Computed values

palladium sulfide Pd₅S₂ (#15), (001)-oriented surface, film thickness 5.3 Å by GGA-PBEsol → surface energy σ 0.9 J m⁻²
Ta₂Fe₃Co intermetallic (#194), (101̄0)-oriented surface, film thickness 8.1 Å by MACE-MPA-0 (machine-learned potential) → surface energy σ 2.6 J m⁻²
dysprosium iron silicide DyFe₄Si₂ (#136), (100)-oriented surface, film thickness 3.5 Å by GGA-PBEsol → surface energy σ 2.5 J m⁻²
KRh2P2 (I4/mmm), (101) surface, 11.1 Å film by r²SCAN → surface energy σ 1.0 J m⁻²
ordered In₀.₅Ga₀.₅P(112̄0) slab (#166), film thickness 6.0 Å by WC (remark: doubtful: it includes the strain energy of another functional's geometry) → surface energy σ 0.8 J m⁻²
Ti₂WCu₄Al intermetallic (#11), (001)-oriented surface, film thickness 11.3 Å by GGA-PBEsol → surface energy σ 2.2 J m⁻²
ordered CdS₀.₆Se₀.₄(010) slab (#8), film thickness 4.2 Å by r²SCAN → surface energy σ 0.3 J m⁻²
molybdenum tin oxide MoSn₂O₆ (#136), (001)-oriented surface, film thickness 4.9 Å by HSE (remark: doubtful: it includes the strain energy of another functional's geometry) → surface energy σ 1.7 J m⁻²